{"formula": "Y2Zn2TaN5", "sg": "Cmc21, no. 36", "case": "no spin", "xc": "DFT-r2SCAN", "density ρ [g/cm³]": 6.90, "cohesive energy E_c [eV/atom]": 5.45}